DFT results

When a Ga atom (neighbours O at 1.81, 1.85 and 1.88 Å; H at 1.60 Å; nearest metal Ga at 2.90 Å; 1.6 Å from the defect) at an O vacancy holding one H (charge +1; as H on metal; the missing O was bonded to 1 In, 2 Ga and 1 Zn; nearest metals Ga at 1.8 Å, Zn at 2.1 Å, In at 2.3 Å, Ga at 2.3 Å and Ga at 3.4 Å) in amorphous InGaZnO4 is calculated with HSE06 ΔSCF on r2SCAN geometries (remark: not checked against measurements; a learned potential made the glass; without the cell's charged background, about 0.2 eV higher per unit of positive charge), the Ga 2p binding energy relative to the average for gallium in the defect-free film is -0.18 eV.

When Si incorporated on the Ga sublattice (Si_Ga) in beta-Ga2O3 (space group C2/m) (charge +1, on the Ga site with 4 O at 1.84 to 1.87 Å, atom: Ga with 4 O at 1.83 to 1.89 Å, 3.0 Å from the defect) is calculated with r2SCAN ΔSCF (remark: such values missed their lab check, which had only other elements), the Ga 2p binding energy shift with respect to the corresponding site in the pristine bulk is 0.57 eV, the Ga 2p XPS chemical shift vs. the mean of all gallium sites in the defect-free crystal is 0.61 eV, the Ga 2p BE shift due to initial-state effects, relative to the same lattice site in the pristine bulk is 0.54 eV and the screening contribution to the Ga 2p binding-energy shift with respect to the corresponding site in the pristine crystal is 0.03 eV.